Calculations on the gas-phase proton-transfer reaction GeH₄ + CH₃C(O)OH → GeH₃OC(CH₃)(O) + H₂ with PBE0-D3(BJ)//ωB97X-D3(BJ) yield an enthalpy change from reactants to products at 298 K of -16.9 kJ/mol.

With DFT-r2SCAN, we obtain for the scandium–hydrogen complex (Sc_Hf–Hᵢ) in m-hafnium oxide (net charge 0 e) (remark: such values missed their lab check) a defect-induced change in the 1s binding energy of one oxygen atom 1.3 Å from the center of the defect (initial-state model, relative to the perfect crystal) of 1.26 eV, a defect-induced change in the 1s binding energy of one oxygen atom 1.6 Å from the center of the defect (initial-state model, relative to the perfect crystal) of -0.14 eV, a defect-induced change in the 1s binding energy of one oxygen atom 2.2 Å from the center of the defect (initial-state model, relative to the perfect crystal) of -0.19 eV, a defect-induced change in the 1s binding energy of one oxygen atom 2.5 Å from the center of the defect (initial-state model, relative to the perfect crystal) of -0.22 eV, a defect-induced change in the 1s binding energy of one oxygen atom 2.8 Å from the center of the defect (initial-state model, relative to the perfect crystal) of -0.14 eV and a defect-induced change in the 1s binding energy of one oxygen atom 2.9 Å from the center of the defect (initial-state model, relative to the perfect crystal) of -0.11 eV.

With r2SCAN ΔSCF on r2SCAN+rVV10 geometries, we obtain for a surface O atom (bonded to H and Si, and to In of the adsorbate; donating an H bond to O; 0.2 Å below the adsorbate-free surface's top heavy atom) beside the adsorbed product of the step O-H* + InMe3 → O-InMe2* + CH4 on (0001) surface of α-quartz (SiO₂) with 9.7 geminal silanol groups per nm² (surface coverage 0.70 nm⁻²) (remark: its lab check passed, but had no case like this; the product may have lower forms) a BE(O 1s) relative to E_vac of the surface prior to adsorption (single-line experimental calibration) of 538.64 eV, an O 1s chemical shift referenced to the substrate's own O 1s line of 0.63 eV, an O 1s CLS in the initial-state approximation, relative to the substrate peak of 0.58 eV and a final-state (screening) contribution to the O 1s binding energy shift from the substrate line of 0.05 eV.

With r2SCAN+rVV10//rev-vdW-DF2, we obtain for the reaction AlI3* → AlI2* + I* on Al/Sc-terminated Al3Sc(111) precovered with 8.6 Cl per nm² (1.16 nm² cell) (remark: the same calculation in rev-vdW-DF2 missed its lab check on clean surfaces' barriers; the saddle has no imaginary mode on a rigid slab) an activation energy from the adsorbed reactant of 1.07 eV.

Calculations on Bi4 cluster on defective freestanding 1L-MoS₂, with 1 of every 16 top-face S atoms missing (not reacted with the substrate) with rev-vdW-DF2 (remark: the same calculation in r2SCAN+rVV10 missed its lab check; only one of the forms has an atom in the vacancy) yield an E(heaped or upright) − E(flat-lying) of -2.02 eV.

Calculations on the ligand transfer Cl* + Hacnac → acnac* + HCl (acnac = 4-iminopent-2-en-2-olate), which hands acnac to a top Mg atom (originally bonded to 5 Cl) on MgCl2(10-14) (1.56 nm² cell) with HSE06-D3(BJ)//r2SCAN+rVV10 (remark: not checked against measurements; the product has a lower form) yield a reaction energy from the separated reactants to the separated products of 0.55 eV and a desorption energy of the gaseous reaction product of 0.43 eV.

Calculations on Ru(PhEt)(chd) adsorbed on Ru(10-15) precovered with 1.2 PhEt per nm² (1.69 nm² cell, PhEt: ethylbenzene, chd: 1,3-cyclohexadiene) with optB88-vdW//rev-vdW-DF2 (remark: the same calculation in rev-vdW-DF2 missed its lab check on clean surfaces; an adsorbate's ring lies on the surface, and has nearly left its metal) yield a binding energy to the surface (negative if bound) of -5.21 eV.

With DFT-HSE06, we obtain for the carbon–titanium complex (C_O–Ti_Zr) in baddeleyite (zirconia) (charge +1, spin 1/2, on the O site with 3 Zr at a mean 2.09 Å, about C1 symmetry, nucleus: O with 1 C at 1.37 Å, 1 Ti at 2.06 Å and 2 Zr at 2.38 to 2.61 Å, 1.37 Å from the atom with the most spin) (remark: this charge is never the stable one) a PAW-sphere p spin population of the atom of 0.084 electrons.

Calculations on zirconium diffusing by the vacancy mechanism in intermetallic Ni₂Al₃ (space group P3̄m1, no. 164) (substitutional on the Ni site, paired with a Ni vacancy, chemical potentials limited by the elemental phases or spontaneous vacancy formation, competing compounds neglected) with RPBE on r2SCAN geometries (remark: the same calculation in r2SCAN missed its lab check; an upper bound; diffusion in real samples may be far faster) yield a diffusion activation energy at the equilibrium vacancy concentration under Ni-rich conditions of 3.66 eV and a diffusion activation energy at the equilibrium vacancy concentration under Al-rich conditions of 2.17 eV.

Calculations on the band of the symmetric P-H stretch of PH2 bonded to Si (one mode per cell) at the reacting site after the step PH3(g) → PH2* + H* (at the two atoms of one dimer (bare Si and bare Si)) on clean Si₀.₇₅Ge₀.₂₅(001) with the 2×1 reconstruction (cell area 2.4 nm²) with DFT-PBEsol (remark: the product may have lower forms) yield a harmonic frequency ω of 2266 cm^-1.

Calculations on the aqueous cleavage of the Si-O bond of Si(OH)3-OH by acid hydrolysis with H3O⁺ (6 further explicit waters, etchant at 1 mol/L, associative path) with r2SCAN-D4/SMD//B3LYP-D4 (remark: this method missed its lab check; the change with temperature is unreliable; probably too high, as the hydronium must stay beside the bond) yield a common logarithm of the transition-state theory (TST) rate per bond per second in 1 molar etchant at 80 °C of 2.6 and a common logarithm of the transition-state theory (TST) rate per bond per second in 1 molar etchant at 160 °C of 2.6.

With HSE06-D3(BJ)//r2SCAN+rVV10, we obtain for the reaction B(C2H5)2* → BC2H5* + H* + C2H4(g) (β-hydride elimination; the group's β H atom goes to a surface Ge atom that is three or more bonds from its site) at the two atoms of one dimer (Ge-B(C2H5)2 and Ge-H) on otherwise clean Ge(001)-2×1 (2.56 nm² cell) (remark: not checked against measurements; a spin crossing wasn't calculated; its electronic state is in doubt; the saddle covers only part of the step) an activation barrier of 1.75 eV and an Ea,rev (from adsorbed products) of 0.25 eV.

Calculations on diffusion of the pair of substitutional Cl and a vacancy on Si sites along the (114)[1-10] symmetric tilt grain boundary in C11b MoSi2 with DFT-PBEsol (remark: not checked against measurements) yield a defect segregation energy with respect to bulk MoSi₂ (negative = bound) of -3.19 eV.

Calculations on intact adsorbed MeOH on (010) β-Ga₂O₃ hydroxylated to 5.8 bridging and 5.8 terminal OH/nm² (surface coverage 0.73 nm⁻²) with r2SCAN on r2SCAN+rVV10 geometries yield a vacuum-level shift upon adsorption (vs. the adsorbate-free surface) of -0.29 eV.

Calculations on Pt in place of one Al atom 5.7 Å below the Al-terminated NiAl(100) surface with r2SCAN+rVV10 on rescaled rev-vdW-DF2 geometries (remark: the same calculation in rev-vdW-DF2 missed its lab check on pure metals; the clean slab may be magnetic) yield a substitution energy of Pt for Al relative to bulk Pt and bulk Al of 0.84 eV.

Calculations on bismuth incorporated on the zinc sublattice (Bi_Zn) in Zn₄SeS₃ (space group P4̄3m, no. 215) (ordered alloy, at the chemical-potential limit that minimizes the defect formation energy, μ_Bi = 0 eV and μ_Zn = -0.99 eV referenced to the elements) with r2SCAN with HSE06 band edges (remark: not converged with the cell's size; an unsure finite-size correction; not checked against measurements) yield a formation energy E_f of the defect with charge +3 for a Fermi level at the top of the valence band of 0.81 eV.